[r²SCAN+rVV10] orthorhombic SnGaSr₂Te₅ [#36]: DOS at the Fermi level = 0.36 per eV per atom
[r²SCAN] orthorhombic IrSrGe₂ [#63]: formation energy from the elements = -0.7 eV per atom